Computed values

detailed balance with unit sticking on RPBE//rev-vdW-DF2 gives Al(acac)(CH3)2 adsorbed on Mo(321) (acac: acetylacetonate) (remark: the same calculation in rev-vdW-DF2 missed its lab check on binding energies; some starts fell apart, so it may be short-lived) a common logarithm of the desorption rate coefficient k_des in s⁻¹ at 200 °C of 4.8, a common logarithm of the desorption rate coefficient k_des in s⁻¹ at 300 °C of 7.5 and a common logarithm of the desorption rate coefficient k_des in s⁻¹ at 400 °C of 9.3.
detailed balance with unit sticking on optB88-vdW//rev-vdW-DF2 predicts that Al(Me-amd)(CH3)2 adsorbed on Ru(10-11) (Me-amd: N,N'-dimethylacetamidinate) (remark: the same calculation in rev-vdW-DF2 missed its lab check on binding energies; some starts fell apart, so it may be short-lived) has a common logarithm of the desorption rate coefficient k_des in s⁻¹ at 200 °C of -8.6, a common logarithm of the desorption rate coefficient k_des in s⁻¹ at 300 °C of -3.2 and a common logarithm of the desorption rate coefficient k_des in s⁻¹ at 400 °C of 0.6.